We ran PBE on Co substituting for Ni (site 2 of 3) in PtNi3Si4 (Pm) (under -1.2% of biaxial strain in the (010) plane (on the ordered crystal's own axes), 8.33% Co) and found that its DOS near E_F (about ±0.4 eV) is 0.299 states/eV per atom.